{"formula": "tetragonal Co2 Pd1 Pt1", "sg": "P4/mmm, no. 123", "case": "(110) surface plane, thickness t = 3.7 Å", "xc": "PBEsol", "workfunction [eV]": 5.12}
{"formula": "Ce1 Co1 Ge1 H1", "case": "(100) thin film, thickness ≈ 10 Å, Sm substituted for the outermost Ce", "xc": "PBEsol", "workfunction [eV]": 3.30}
{"formula": "Pt5Cu2Ga", "sg": "Pbam", "case": "(100) surface, 8.1 Å film", "xc": "BEEF-vdW", "workfunction [eV]": 5.19}
{"formula": "orthorhombic Fe1 Sc6 Zn5", "sg": "Immm, no. 71", "case": "(001) surface plane, thickness t = 20.6 Å", "xc": "vdW-DF3-opt2", "workfunction [eV]": 4.00}
{"formula": "Sc3RuPt2", "case": "(10-10) film, about 12 Å thick ({211} on the underlying cubic axes), with Cu for the outermost Pt", "xc": "MS1", "workfunction [eV]": 3.38}
{"formula": "Ge1 Zr2", "case": "(100) thin film, thickness ≈ 8 Å, Si substituted for the outermost Ge", "xc": "r2SCAN", "workfunction [eV]": 3.52}
{"formula": "TiTe", "sg": "P4/nmm", "case": "sheet, 1 layer", "xc": "r2SCAN", "workfunction [eV]": 3.80}
{"formula": "tetragonal Ag3 Pt1", "sg": "I4/mmm, no. 139", "case": "(100) surface plane, thickness t = 6.1 Å", "xc": "vdW-DF3-opt1", "workfunction [eV]": 4.94}
{"formula": "Bi1 Ni1 Sn1", "case": "(11-20) thin film, thickness ≈ 8 Å, indices referred to the ordered cell, Pb substituted for the outermost Sn", "xc": "HSE06", "workfunction [eV]": 4.17}
{"formula": "triclinic Ni2 Se1 Te2", "sg": "P-1, no. 2", "case": "(001) surface plane, thickness t = 19.9 Å", "xc": "PBEsol", "workfunction [eV]": 4.73}
{"formula": "Fe2 Mn1 Ni2 Pd1", "case": "(110) thin film, thickness ≈ 7 Å, indices referred to the ordered cell, V substituted for the outermost Mn", "xc": "r2SCAN", "remark": "doubtful", "workfunction [eV]": 4.44}
{"formula": "tetragonal Rh2 Y1 Zn2", "sg": "P4/mbm, no. 127", "case": "(100) surface plane, thickness t = 18.0 Å", "xc": "HSE12", "workfunction [eV]": 4.25}